r²SCAN+rVV10 predicts that an α-In2Se3-type monolayer of Al2SSe2 (Se-Al-S-Al-Se from the bottom) (uniform polarization reversal at fixed lattice, starting with the fourfold metal below and sixfold above, s is the path length over all atoms) (remark: not checked against measurements) has an energy relative to the start at s = 1.99 Å of 217.9 meV per 5-atom cell.